At the MS2 level, CaNaSeCl (space group R3m, rhombohedral) shows a conduction-band effective mass of 0.38 m_e.
According to DFT-PBEsol, Sc2Se3 (space group R-3c) has a conduction-band effective mass of 1.01 m_e.
At the DFT-PBEsol level, GaInZnSe3Te (space group P1, triclinic) shows a conduction-band effective mass of 0.12 m_e.
At the HSE06+D3(BJ) level, InAlSi2S6 (space group Cm, monoclinic) shows a conduction-band effective mass of 0.41 m_e.
At the DFT-PBEsol level, Ca2Ba2Li4SbAs3 (space group Cm, monoclinic) (remark: doubtful: it relaxed to a cell whose proportions differ from the given one's by over 8%) shows a conduction-band effective mass of 0.42 m_e.
At the DFT-PBEsol level, SrGe2Te3 (space group P-3m1, trigonal) shows a conduction-band effective mass of 0.16 m_e.
At the DFT-PBEsol level, NaGeAs (space group R3m, rhombohedral) (remark: doubtful: the gap is so narrow that the bands may be inverted) shows a conduction-band effective mass of 0.24 m_e.
According to DFT-r2SCAN, Ag2GaBTe2Se2 (space group C2) has a conduction-band effective mass of 0.12 m_e.